When tetragonal Bi2 Cl1 O4 Sc1 [P4/mmm] is calculated with r²SCAN+rVV10, the density is 7.53 g/cm³, the energy above competing phases is 8 meV/atom and the cohesive energy is 4.96 eV/atom.

In experiments on F3 H4 Mn1 N1 (cubic perovskite, Pm-3m), the density is 2.83 g/cm³ (X-ray diffraction). We ran r²SCAN+rVV10 on tetragonal F3 H4 Mn1 N1 [P-4m2] and found that its density is 2.91 g/cm³, its energy above competing phases is -26 meV/atom and its cohesive energy is 3.88 eV/atom.